Within r²SCAN on HSE06 geometries, P substituting for C adjacent to a C vacancy (P_C–V_C) in 4H-silicon carbide (4H polytype, charge 0, spin 1/2, on the hexagonal site of C and the quasi-cubic site of C, about Cs symmetry, nucleus: C with 4 Si at 1.86 to 1.90 Å, 1.9 Å from the atom with the most spin, mean of 2 alike) (remark: this charge is never the stable one; in a test radical the isotropic part was over 25% off the all-electron value) is found to have an isotropic HFCC for ¹³C of 5.73 MHz and a b(¹³C) (where A∥ = a + 2b) of 1.63 MHz.